{"compound": "decomposition of adsorbed CH3CO to adsorbed CH3 and adsorbed CO on the Ru(10-15) surface", "method": "harmonic transition-state theory on RPBE//rev-vdW-DF2", "log₁₀ of the forward rate constant k_f (s⁻¹) at 200 °C": 8.3, "log₁₀ of the forward rate constant k_f (s⁻¹) at 300 °C": 9.3, "log₁₀ of the forward rate constant k_f (s⁻¹) at 400 °C": 10.1, "log10 k_b (s⁻¹ per site, unit coverages) at 300 °C": 3.1}
{"compound": "the reaction HCOOH* → HCO* + OH* on Mo(110) precovered with 10.7 F per nm²", "system": "1.12 nm² cell", "method": "harmonic transition-state theory on RPBE//rev-vdW-DF2", "remark": "the layer rearranges into a higher form than its reference, and a lower one may exist; the layer has a lower arrangement that the search missed; the barrier may be too high, as the path starts above the reactants' lowest state", "log₁₀ of the forward rate constant k_f (s⁻¹) at 200 °C": 6.4, "log₁₀ of the forward rate constant k_f (s⁻¹) at 300 °C": 7.6, "log₁₀ of the forward rate constant k_f (s⁻¹) at 400 °C": 8.4, "log10 k_b (s⁻¹ per site, unit coverages) at 300 °C": -5.2}